Calculated properties

Within r²SCAN+rVV10, K2Ba6Cd7Sn9Ge30 (10-11) (R3, #146) (remark: may be polar) is found to have a surface energy σ of 0.78 J/m^2.
Sc4PtAu3Sn3Sb (R3m, #160) was studied in r²SCAN+rVV10, where its calculated Eg equals 0.26 eV.
RbTlIn2TeSe3 (C2, #5) was studied in r²SCAN+rVV10, where its net magnetization equals 0.00 μB/atom.
Cu2CdGeTe4 (I-42m, #121) was studied in r²SCAN+rVV10, where its theoretical density equals 6.06 g/cm3, its formation energy with respect to competing phases equals 13 meV/atom and its E_coh per atom equals 3.16 eV atom⁻¹. In experiments on it, the density is 6.05 g/cm³ (tetragonal).
SnSe2 (R-3m, #166) (carriers: electrons) was studied in full matrix elements in PBEsol, on HSE06's bands, where its μe from full e–ph matrix elements equals 140 cm² V⁻¹ s⁻¹.
NaYSnTe3 (C2/m) was studied in r²SCAN+rVV10, where its E_form equals -1.13 eV atom⁻¹.
AlTi4N5 (10-14) (P3m1, #156) was studied in r2SCAN, where its surface energy σ equals 1.58 J/m^2.
MoO(OH) (Pmn21) (temperature: 300) was studied in r²SCAN+U, where its four-phonon contribution to the total scattering rate of heat-carrying phonons at 300 K (BTE, r2SCAN+U) equals 5.0 % and its phonon mean free path at 50% cumulative lattice thermal conductivity at 300 K (BTE, r2SCAN+U) equals 81.9 nm.
LiAgCu2O4 (C2/m, #12) was studied in r²SCAN+U, where its theoretical density equals 6.01 g/cm3 and its formation energy with respect to competing phases equals 41 meV/atom.
2H Cu3Al martensite (1 2 1) was studied in r2SCAN, where its surface energy σ equals 1.62 J/m^2.
Within r²SCAN+U, Mn15FeO32(NO2) (P1) is found to have a largest local moment of 3.89 Bohr magnetons, a Js of 0.00 T and an energetic preference for ferromagnetism over the lowest-lying alternative ordering of -21 meV per magnetic atom.
Within perturbation theory (r²SCAN), Ag4MgCdGe2Te8 (P-4) (temperature: 900, bands: hse06, carriers: holes, doping: 19) is found to have an ion-clamped dielectric constant passed to AMSET of 10.7.